Simulation summary

formula; space group; functional; magnetization M [μ_B/atom]
Sc4Hf3Zr2; P3m1, no. 156; r²SCAN; 0.00
Y12Fe6Al; Im-3, no. 204; r²SCAN; 0.47
K5Pa3Se8; R-3m, no. 166; r²SCAN+rVV10; 0.00
MnZrSe4; P2/m, no. 10; r²SCAN+rVV10; 0.00
YFe4In; F-43m, no. 216; r²SCAN; 1.66
Rb2ThPuS4; P2/m, no. 10; r²SCAN+rVV10; 0.00
Sr6ZnTc2O12; C2/m; r²SCAN; 0.00
Zr3NbAl2; P-3m1, no. 164; r²SCAN; 0.00
Na3YPu2Se6; C2/m, no. 12; r²SCAN+rVV10; 0.83
KGdP2O7·2H2O; P21/c; r²SCAN; 0.41
Fr2LiCeI6; Fm-3m, no. 225; r²SCAN+U; 0.10
La3ScSi2; Immm; r²SCAN; 0.34
LiPuRuRh; F-43m, no. 216; r²SCAN; 1.00
PuRuF6; P-1; r²SCAN; 0.00
CrRh2Al8; Immm, no. 71; r²SCAN; 0.00
NiPd6Zn; P4/mmm, no. 123; r²SCAN; 0.27